Relaxed structures from a DFT study of Cu on Mg's site in MgO (Fm-3m)

They can include metastable forms, forms that only their symmetry keeps from distorting, and reference structures, such as a clean host or a free molecule. Many lattices were held, and may come from another functional. Learned potentials proposed many of the starting structures, and made any amorphous part.

A supercell with the defect (1 Cu, 79 Mg and 80 O atoms, charge +1, net moment 2 μB), relaxed in HSE06:
160
Lattice="4.2038 8.4076 -8.4076 8.4076 8.4076 4.2038 8.4076 -8.4076 4.2038" pbc="T T T"
Mg 4.204 6.297 -6.298
O 6.3 6.311 -6.312
Mg 6.313 8.408 -6.298
O 8.415 2.091 -4.204
Mg 10.501 2.111 -4.204
O 2.102 4.204 -4.204
Mg 4.203 4.203 -4.203
O 6.304 4.204 -4.205
Mg 8.406 4.205 -4.205
O 10.521 4.196 -4.205
O 4.204 6.316 -4.211
Mg 6.307 6.304 -4.204
O 8.407 6.306 -4.208
Mg 10.507 6.31 -4.205
O 6.294 8.408 -4.213
Mg 8.408 8.408 -4.207
O 10.507 8.408 -4.208
O 8.406 10.509 -4.208
Mg 10.507 10.505 -4.205
O 10.521 12.619 -4.205
O 12.612 0 -2.175
Mg 6.306 0 -2.102
O 8.417 0 -2.114
Mg 10.502 0 -2.094
O 2.095 2.096 -2.096
Mg 4.204 2.104 -2.103
O 6.306 2.1 -2.102
Mg 8.408 2.104 -2.101
O 10.516 2.096 -2.108
Mg 12.611 2.11 -2.094
O 14.707 2.096 -2.109
O 4.202 4.204 -2.1
Mg 6.306 4.204 -2.102
O 8.409 4.204 -2.104
Mg 10.508 4.205 -2.101
O 12.611 4.196 -2.113
Mg 14.714 4.205 -2.1
O 6.306 6.307 -2.102
Mg 8.408 6.303 -2.107
O 10.508 6.306 -2.103
Mg 12.61 6.31 -2.1
O 14.712 6.306 -2.1
Mg 6.306 8.408 -2.102
O 8.405 8.408 -2.11
Mg 10.51 8.408 -2.107
O 12.607 8.408 -2.099
Mg 14.708 8.408 -2.102
O 16.823 8.408 -2.088
Mg 8.407 10.512 -2.107
O 10.508 10.509 -2.102
Mg 12.61 10.505 -2.1
O 14.713 10.51 -2.1
Mg 10.508 12.61 -2.101
O 12.61 12.619 -2.113
Mg 14.714 12.61 -2.1
Mg 6.311 -2.104 -0.001
O 8.412 -2.102 -0.001
Mg 10.509 -2.104 0.001
Cu 0 0 0
O 2.028 0 0
Mg 4.24 0 0
O 6.313 0 -0.003
Mg 8.411 0 0
O 10.523 0 -0.008
Mg 12.612 0 0.035
Mg 2.11 2.111 0
O 4.196 2.091 0
Mg 6.311 2.104 0
O 8.412 2.102 -0.001
Mg 10.509 2.104 0.001
O 12.611 2.091 -0.008
Mg 14.714 2.104 0
Mg 4.205 4.205 0.001
O 6.307 4.204 0.001
Mg 8.408 4.203 -0.001
O 10.509 4.204 0
Mg 12.611 4.204 0.001
O 14.712 4.204 -0.001
Mg 16.814 4.203 -0.001
Mg 6.305 6.304 0
O 8.407 6.317 0.008
Mg 10.51 6.304 -0.001
O 12.607 6.306 0.001
Mg 14.708 6.303 0
O 16.823 6.317 0
Mg 18.909 6.297 0
Mg 8.407 8.408 -0.037
O 10.495 8.408 0.008
Mg 12.608 8.408 0
O 14.706 8.408 0.003
Mg 16.779 8.408 0
O 18.99 8.407 0
Mg 10.51 10.511 -0.001
O 12.607 10.509 0.001
Mg 14.708 10.512 0.001
O 4.204 -4.204 2.102
Mg 6.305 -4.202 2.1
O 8.408 -4.212 2.113
Mg 10.511 -4.202 2.101
Mg 4.205 -2.103 2.102
O 6.306 -2.102 2.1
Mg 8.409 -2.098 2.1
O 10.511 -2.102 2.103
Mg 12.612 -2.104 2.107
O 4.196 0 2.088
Mg 6.311 0 2.102
O 8.412 0 2.099
Mg 10.509 0 2.107
O 12.614 0 2.109
Mg 4.205 2.104 2.102
O 6.306 2.102 2.1
Mg 8.409 2.097 2.1
O 10.511 2.102 2.103
Mg 12.612 2.104 2.107
O 14.713 2.1 2.102
O 4.204 4.204 2.102
Mg 6.305 4.202 2.1
O 8.408 4.211 2.113
Mg 10.511 4.202 2.101
O 12.61 4.204 2.104
Mg 14.713 4.204 2.102
O 16.817 4.204 2.1
O 6.312 6.311 2.108
Mg 8.408 6.297 2.094
O 10.503 6.312 2.108
Mg 12.611 6.304 2.101
O 14.713 6.307 2.102
Mg 16.815 6.304 2.103
O 18.924 6.311 2.096
Mg 10.517 8.408 2.094
O 12.601 8.408 2.114
O 8.407 8.407 2.176
O 8.408 -6.379 4.204
Mg 8.408 -4.167 4.204
O 10.498 -4.212 4.204
O 8.408 -2.097 4.204
Mg 10.511 -2.098 4.205
O 12.612 -2.102 4.208
Mg 8.408 0 4.204
O 10.512 0 4.208
Mg 12.611 0 4.207
O 14.725 0 4.213
O 8.408 2.097 4.204
Mg 10.511 2.098 4.205
O 12.612 2.102 4.208
Mg 14.712 2.104 4.204
O 16.814 2.091 4.212
Mg 8.407 4.167 4.204
O 10.498 4.211 4.204
Mg 12.612 4.203 4.205
O 14.715 4.204 4.205
Mg 16.816 4.204 4.203
Mg 10.518 6.297 4.204
O 12.604 6.317 4.204
O 8.408 6.378 4.204
Mg 12.61 -2.103 6.305
Mg 14.705 0 6.298
Mg 12.61 2.103 6.305
O 14.719 2.096 6.312
Mg 16.815 2.111 6.298
